{"formula": "Ti6CuGa2", "sg": "P-62m, no. 189", "xc": "r²SCAN+rVV10", "enthalpy of formation [eV per atom]": -0.31}
{"formula": "Zr4Ti4ZnAg3", "sg": "I4mm, no. 107", "xc": "SOGGA", "enthalpy of formation [eV per atom]": -0.08}
{"formula": "D023 MnPd3", "sg": "I4/mmm, no. 139", "xc": "r²SCAN", "remark": "not the ground state", "enthalpy of formation [eV per atom]": -0.37}
{"formula": "CrGa2", "sg": "P6/mmm, no. 191", "xc": "DFT-LDA", "remark": "doubtful: it relaxed to a cell whose proportions differ from the given one's by over 8%", "enthalpy of formation [eV per atom]": 0.18}
{"formula": "Hf2CAs", "sg": "P63/mmc, no. 194", "xc": "optPBE-vdW", "enthalpy of formation [eV per atom]": -1.02}
{"formula": "Sc5As4Te", "sg": "Immm, no. 71", "xc": "r²SCAN", "enthalpy of formation [eV per atom]": -1.57}
{"formula": "Nb10Sn7", "sg": "P-31m, no. 162", "xc": "TM", "enthalpy of formation [eV per atom]": -0.26}
{"formula": "Be2SnGePAs3", "sg": "P1, no. 1", "xc": "r²SCAN", "enthalpy of formation [eV per atom]": -0.26}